Calculated properties

Task: estimate the DFT-PBEsol result for CaPt2Zn3 (space group P6/mmm).
Answer: lowest principal resistivity ρ_min at room temperature (phonon scattering only) 5.12 μΩ cm, maximum-to-minimum directional resistivity ratio 3.09 and electrical resistivity of a square nanowire 8 nm wide at room temperature 12.1 μΩ cm

Q: What does DFT-PBEsol give for La3PdAl3Ge2 (space group P-62m)?
A: The lowest principal resistivity ρ_min at room temperature (phonon scattering only) is 79.19 μΩ cm, the maximum-to-minimum directional resistivity ratio is 1.15, the ρ_ph(77 K) from Ziman's resistivity formula is 13.95 μΩ cm, the temperature coefficient of resistivity (TCR) due to electron-phonon scattering at room temperature is 0.36 % per K, the Drude relaxation time at room temperature is 8.6 fs and the PBEsol plasma energy is 2.62 eV.